Simulation summary

1. AlFeO3 in Pna21, #33: r²SCAN+U energy above the convex hull 21 meV atom⁻¹, ρ_calc 4.39 g/cc
2. cubic perovskite SRO, O 1s: HSE06 binding energy with respect to E_F 528.25 eV